{"compound": "Ga2PdPtTi2", "space_group": "P-6m2", "method": "r²SCAN", "bulk resistivity × MFP, c direction [10⁻¹⁶ Ω m²]": 4.784}
{"compound": "Cu2MgSiOTe3", "space_group": "Cm", "method": "HSE06", "average nearest-neighbor distance at the 4-coordinate O site [Å]": 2.055}
{"compound": "ordered Al1.5In0.5S3", "space_group": "Cm", "system": "+3% biaxial strain in the (001) plane", "method": "PBEsol", "average volume per atom [Å3/atom]": 26.3}
{"compound": "AlCoF6", "space_group": "R-3", "method": "MACE-MPA-0 (machine-learned potential)", "average volume per atom [Å3/atom]": 13.0}
{"compound": "Na2KN9", "space_group": "C2/m", "method": "AM05", "remark": "doubtful", "effective mass of electrons [m0]": 1.39}
{"compound": "CrNb5", "space_group": "Cmmm", "system": "-2.4% biaxial strain in the (010) plane", "method": "PBEsol", "softest optical mode frequency at q = 0 (negative if unstable) [cm-1]": 120.2}
{"compound": "Cu4SrSb2", "space_group": "R-3m", "system": "on the lattice of SrCu4As2", "method": "r²SCAN", "mean nearest-neighbor separation [Å]": 2.583, "average nearest-neighbor distance at the 10-coordinate Sb site [Å]": 2.770}
{"compound": "HfZrCSi", "space_group": "Pmn21", "method": "PET-MAD-S 1.6 (machine-learned potential)", "remark": "without LO-TO splitting", "highest optical phonon frequency at Γ [cm-1]": 586}
{"compound": "Sn3Ge3Se4Te2", "space_group": "Cm", "method": "r²SCAN", "average volume per atom [Å3/atom]": 27.7}
{"compound": "IrCsO2", "space_group": "P-3m1", "method": "r²SCAN+D3(BJ)-ATM", "remark": "doubtful", "harmonic average of the effective mass of holes over crystal directions [m0]": 1.521}
{"compound": "CuGePS", "space_group": "R3m", "method": "PET-OMAD-S (machine-learned potential)", "softest optical mode frequency at q = 0 (negative if unstable) [cm-1]": 66.21, "average lattice thermal conductivity at room temperature [W m⁻¹ K⁻¹]": 17.78, "lattice contribution to the thermal conductivity normal to the c axis at room temperature [W m⁻¹ K⁻¹]": 18.15, "lattice thermal conductivity parallel to c (300 K) [W m⁻¹ K⁻¹]": 17.03, "lattice thermal conductivity (κxx + κyy + κzz)/3 at room temperature with one isotope per element [W m⁻¹ K⁻¹]": 18.46}
{"compound": "Al2Ni3Ca", "space_group": "P6/mmm", "method": "vdW-DF3-opt1", "average volume per atom [Å3/atom]": 14.7}
{"compound": "In2Cu3Ti", "space_group": "P4/mmm", "method": "MACE-MPA-0 (machine-learned potential)", "remark": "without LO-TO splitting", "highest optical phonon frequency at Γ [cm-1]": 185}
{"compound": "In", "space_group": "I4/mmm", "system": "+2% uniaxial strain along [001]", "method": "r²SCAN+SOC", "basal-plane ρλ [10⁻¹⁶ Ω m²]": 7.747, "bulk resistivity × MFP, c direction [10⁻¹⁶ Ω m²]": 7.053}
{"compound": "ZnSiSb2", "space_group": "I-42d", "method": "optB88-vdW", "formation energy per atom [eV atom⁻¹]": 0.04}
{"compound": "TlY2CsSe4", "space_group": "P-6m2", "system": "+0.5% uniaxial strain along [0001]", "method": "HSE06", "calculated Eg^dir [eV]": 3.040}